C40 NbSi$_2$ (P6$_4$22) by WC → calculated band gap 0.00 eV [observed: band gap 0 eV (a metal, no gap)]
Al$_3$In$_3$N$_5$P (P3m1), +1.5% (0001) biaxial strain by r2SCAN+rVV10 → energy relative to the unstrained cell 5.062 meV/atom, mean in-plane stress, positive in tension 3.846 GPa